Computed values

elementary step RuH(PF2)2(PF3)2* + * → RuH(PF2)2(PF3)* + PF3* on Ru(0001) by RPBE//rev-vdW-DF2 (remark: this method puts whole depositions too far uphill; a bond is so stretched that an adsorbate may be little more than its pieces) → ΔE of reaction with adsorbates at infinite separation -0.57 eV
hydrogenated amorphous silicon carbonitride (a-SiCN:H, 39 at.% H, Si36N22C28H54 cell), reaction Si-CH3 + H2O → Si-OH + CH4 of one molecule with one Si-CH3 bond, one bond selected for low ETS, r = 1.87 Å, θ(Si–C–X) = 109°/110°/114°, nearest neighbors of attacked Si: 2 N and 2 C, of leaving C: 3 H and 1 Si by PBE0-D3(BJ) on r²SCAN+rVV10 geometries (remark: the same calculation in r2SCAN+rVV10 missed its lab check on reaction energies; the glass is a bond-switching model) → reaction energy (relative to the gas-phase molecule and pristine glass, by-product in the gas phase, negative if exothermic) -1.30 eV